When W₂Sn₃S₆Se₄ (space group P3m1) is calculated with r2SCAN+rVV10, the density of states within about 0.4 eV of the Fermi energy is 0.226 states/eV per atom.
When RuCu₃Al₈ (space group C222) (+1.2% isotropic strain within the (010) plane) is calculated with DFT (PBEsol), the density of states within about 0.4 eV of the Fermi energy is 0.412 states/eV per atom and the ⟨σ∥⟩ (tension positive) is 1.855 GPa.
When Ca2Ag2MnNi7 (space group Pm) is calculated with optB86b-vdW, the density of states within about 0.4 eV of the Fermi energy is 1.018 states/eV per atom, the DOS spin polarization near EF is 4.00 % and the largest local magnetic moment (spin contribution) is 3.409 Bohr magnetons.
When CdGeAs₂ (space group Amm2) (using the CdSiAs₂ cell parameters) is calculated with hybrid DFT (HSE06), the density of states within about 0.4 eV of the Fermi energy is 0.177 states/eV per atom.